Task: estimate the r2SCAN+rVV10 result for the reaction Hf-O-H* + Sn(NMe2)4 → Hf-O-Sn(NMe2)3* + HNMe2 (next cycle's ligand exchange; following O-H* + HfCl4 → O-HfCl3* + HCl and then O-HfCl3* + H2O → O-HfCl2(OH)* + HCl and then O-HfCl2(OH)* + H2O → O-HfCl(OH)2* + HCl and then O-HfCl(OH)2* + H2O → O-Hf(OH)3* + HCl; the grafted Hf is bonded to one O and one OH of the surface) on hydroxylated α-cristobalite SiO2(101) with 4.9 single silanols per nm² (1.63 nm² supercell).
Answer: net Bader charge of the reacting O atom at the saddle point -1.30 e, net Bader charge of the reacting H atom at the saddle point 0.57 e, net Bader charge of the reacting Sn atom at the saddle point 2.21 e and net Bader charge of the reacting N atom at the saddle point -1.19 e

Task: estimate the r2SCAN+rVV10 result for the reaction Mo(CO)6 → Mo(CO)5* + CO at a full inhibitor layer of acetylacetone (enol) (bound by Hacac + OH* → C5H7O2* + H2O; 3.6 per nm²), less one molecule per cell, on OH-terminated amorphous Al2O3 (7.2 OH nm⁻²) (surface cell area 1.11 nm²) (remark: one patch of a glass that a learned potential made; the slab has a lower form).
Answer: net Bader charge of the reacting O atom at the TS -1.36 e, net Bader charge of the reacting Mo atom at the TS 1.45 e and net Bader charge of the reacting C atom at the TS 1.18 e